Calculations on a parallel CdCl2/HfSe2 bilayer (CdCl2 on top) halfway between AbC AbC and AbC BcA stacking (site letters run upward, cations lowercase and anions uppercase, layers constrained to equal in-plane lattice constants) with rev-vdW-DF2 (remark: not checked against measurements) yield an electrostatic potential step (vacuum above minus below) of 46.2 mV. Calculations on a bilayer of GaSe-type Ga2SSe (Se-Ga-Ga-S from the bottom) on ZrS2 in AbC AbbA stacking (site letters run upward, cations lowercase and anions uppercase, layers constrained to equal in-plane lattice constants) with rev-vdW-DF2 (remark: not checked against measurements) yield an electrostatic potential step (vacuum above minus below) of -148.4 mV, an interlayer shear mode of rigid layers of 18.1 cm-1 and an interlayer breathing mode of rigid layers of 34.2 cm-1. With optB86b-vdW, we obtain for a bilayer of PtSSe (Se-Pt-S from the bottom) on SnS2 midway between AbC AcB and AbC BaC stacking (sites lettered from the bottom, anions in capitals, strained to a common lattice) (remark: not checked against measurements) an electrostatic potential step (vacuum above minus below) of -730.6 mV. With optB86b-vdW, we obtain for a bilayer of ZrSSe (S-Zr-Se from the bottom) on ZrS2 midway between AbC AcB and AbC BaC stacking (sites lettered from the bottom, anions in capitals, strained to a common lattice) (remark: not checked against measurements) an electrostatic potential step (vacuum above minus below) of -8.8 mV.